First-principles data

[r2SCAN] amorphous In-Zn oxide (In:Zn = 1:2), O atom (bonded to 1 In and 3 Zn; 2.89 Å from the defect) at an O vacancy (charge +2; the missing O was bonded to 1 In and 3 Zn; nearest metals Zn at 2.3 Å, In at 2.4 Å, Zn at 2.8 Å, Zn at 2.9 Å and Zn at 3.0 Å) (remark: such values missed their lab check; a learned potential made the glass): NQCC C_Q for ¹⁷O = 0.84 MHz, asymmetry ηQ of the quadrupole coupling tensor = 0.63
[r²SCAN+rVV10] bare Ir(111), band of the Ir-H stretch of IrH bonded to 9 Ir (one mode per cell) at the reacting site before the step C5H5* + H* → CpH (earlier: CpH dissociates at a bond to H), 1.0 nm² cell: bond length averaged over the stretching bonds = 1.593 Å, longitudinal interatomic force constant (Cartesian IFC) of the bond = 16.3 eV/Å²
[DD-PBE0 on HSE06 geometries] alpha-quartz SiO2 [P3221], Zr on Si's site next to interstitial Li, charge 0, spin 1/2, about C2 symmetry, nucleus: Si with 4 O at 1.59 to 1.62 Å, 3.2 Å from the atom with the most spin, mean of 2 alike (remark: the isotropic part lacks core polarization): isotropic ²⁹Si hyperfine parameter A_iso = -4.35 MHz, anisotropic HF interaction constant b for ²⁹Si (defined by A∥ = a + 2b) = -0.41 MHz
[RPBE//rev-vdW-DF2] SiIOH adsorbed on Mo/Si-terminated tetragonal MoSi2(110) (remark: the same calculation in rev-vdW-DF2 missed its lab check; some starts fell apart, so it may be short-lived): formation energy ΔEf with respect to gaseous H2O, SiH4, HI and H2 = -1.93 eV
[PBEsol ΔSCF on r²SCAN geometries] TaN(001)/amorphous HfO2/TaN(001) with an excess of 4.8 O atoms nm⁻², O atom (bonded to 1 Ta at 1.99 Å and 2 Hf at 2.11 to 2.34 Å; 2.6 Å from the defect's centre; 1.9 Å into the amorphous HfO2 from the electrode's outer plane) at O on N's site (0.9 Å outside the electrode's outer plane) in a stack (remark: atoms' shifts narrowly missed their lab check; one small model of the interface; the stack has a lower, rebuilt form): O 1s binding energy shift with respect to the same atom without the defect = -0.13 eV, initial-state part of the defect-induced O 1s BE shift (same atom, with vs. without the defect) = -0.29 eV, final-state component of the O 1s CLS vs. the same atom in the defect-free cell = 0.16 eV
[PBEsol] TiN [Fm-3m], ordered alloy with hafnium at a site fraction x = 1/8 on the titanium sublattice, neutral Ti7HfN8 cell of symmetry Fm-3m, in tension along [100], other stresses relaxed (remark: not checked against measurements; earlier instabilities weren't tested; the pure host has one before its peak): ideal tensile strength (first maximum of the true stress) = 34.5 GPa, engineering strain at the peak of the tensile stress–strain curve = 13.7 %, relative change in theoretical tensile strength σth vs. the pure host = -2.9 %
[r2SCAN] HfO2 [Pca21], Si on Hf's site next to a vacancy of Hf, charge -4, C1 symmetry, local vibrational mode: the 2nd highest of 3, mainly a stretch of O-Si (remark: its lab check passed, but had no case like this): harmonic vibrational frequency = 869 1/cm, harmonic frequency with the defect's ²⁸Si replaced by ³⁰Si = 860 1/cm, harmonic LVM frequency with one ¹⁶O located 1.65 Å from the defect Si replaced by ¹⁸O = 849 1/cm
[harmonic transition-state theory on r²SCAN+rVV10//rev-vdW-DF2] reaction Ru(CH2CHCH2)2(cod)* → Ru(CH2CHCH2)2* + cod* on Ru(0001) precovered with 10.1 H per nm², 1.59 nm² cell, cod: 1,5-cyclooctadiene (remark: the same calculation in rev-vdW-DF2 missed its lab check on clean surfaces' barriers; the search may have missed a lower arrangement of the layer; DFT didn't follow the whole path; may be too fast, as any rise to the separated fragments isn't counted): log₁₀ of the forward rate constant kf (s⁻¹) at 200 °C = -2.0, log₁₀ of the forward rate constant kf (s⁻¹) at 300 °C = 0.8, log₁₀ of the forward rate constant kf (s⁻¹) at 400 °C = 2.8, log₁₀ of the reaction probability per gas-surface collision at 300 °C, without blocking by the layer = -2.1